First-principles data

C2H8Mn2N2Se2 (Pbca, No. 61) by r2SCAN+rVV10 -> Bader volume averaged over N sites 13.5 Å³, Bader volume averaged over H sites 5.7 Å³, Bader volume averaged over Mn sites 14.5 Å³, Bader volume averaged over C sites 7.9 Å³, Bader volume averaged over Se sites 36.2 Å³
BaThN2 (P63/mmc) by r2SCAN meta-GGA -> Bader volume averaged over Ba sites 25.0 Å³, Bader volume averaged over Th sites 19.5 Å³, Bader volume averaged over N sites 17.1 Å³
Ca8Pt2Si (Cm, No. 8) by r2SCAN meta-GGA -> Bader volume averaged over Ca sites 18.9 Å³, Bader volume averaged over Pt sites 60.8 Å³, Bader volume averaged over Si sites 58.0 Å³
BaMg7Zn5 (Imm2) by r2SCAN meta-GGA -> Bader volume averaged over Ba sites 28.2 Å³, Bader volume averaged over Mg sites 10.3 Å³, Bader volume averaged over Zn sites 31.3 Å³
C16H15CdClN2O2S (P-1, No. 2) by r2SCAN+rVV10 -> Bader volume averaged over Cl sites 32.4 Å³
Zr4ON3 (Cmmm, No. 65) by r2SCAN meta-GGA -> Bader volume averaged over Zr sites 11.9 Å³, Bader volume averaged over O sites 11.9 Å³, Bader volume averaged over N sites 12.5 Å³
Rb2NiCrSe4 (Fddd, No. 70) by r2SCAN+rVV10 -> Bader volume averaged over Rb sites 28.2 Å³, Bader volume averaged over Ni sites 13.8 Å³, Bader volume averaged over Cr sites 11.4 Å³, Bader volume averaged over Se sites 36.6 Å³
Na4RuN3 (Cc, No. 9) by r2SCAN meta-GGA -> Bader volume averaged over Na sites 9.6 Å³, Bader volume averaged over Ru sites 23.9 Å³, Bader volume averaged over N sites 21.8 Å³
LiMgAlH6 (P42nm) by r2SCAN meta-GGA -> Bader volume averaged over Li sites 3.4 Å³, Bader volume averaged over Mg sites 5.8 Å³, Bader volume averaged over Al sites 4.5 Å³, Bader volume averaged over H sites 11.0 Å³
Mg2Ni5B2As (P4/mbm, No. 127) by r2SCAN meta-GGA -> Bader volume averaged over Mg sites 5.1 Å³, Bader volume averaged over Ni sites 13.1 Å³, Bader volume averaged over B sites 9.0 Å³, Bader volume averaged over As sites 16.8 Å³
BaCaHgP2 (Cmc2_1, No. 36) by r2SCAN+rVV10 -> Bader volume averaged over Ba sites 28.0 Å³, Bader volume averaged over Ca sites 13.7 Å³, Bader volume averaged over Hg sites 25.4 Å³, Bader volume averaged over P sites 31.5 Å³
Y2ZnIn3 (Pmm2, No. 25) by r2SCAN meta-GGA -> Bader volume averaged over Y sites 18.1 Å³, Bader volume averaged over Zn sites 21.9 Å³, Bader volume averaged over In sites 28.4 Å³
C14H16N8O4Pt (P-1, No. 2) by r2SCAN+rVV10 -> Bader volume averaged over Pt sites 12.6 Å³, Bader volume averaged over C sites 9.9 Å³, Bader volume averaged over O sites 15.9 Å³, Bader volume averaged over N sites 13.8 Å³, Bader volume averaged over H sites 6.0 Å³
Y3Co2Ni7 (R-3m, No. 166) by r2SCAN meta-GGA -> Bader volume averaged over Y sites 14.4 Å³, Bader volume averaged over Co sites 13.0 Å³, Bader volume averaged over Ni sites 14.6 Å³
PaBe13 (Fm-3c) by r2SCAN meta-GGA -> Bader volume averaged over Pa sites 21.0 Å³, Bader volume averaged over Be sites 8.6 Å³
BaCu2Si3 (Cmcm, No. 63) by r2SCAN meta-GGA -> Bader volume averaged over Ba sites 23.8 Å³, Bader volume averaged over Cu sites 15.6 Å³, Bader volume averaged over Si sites 19.7 Å³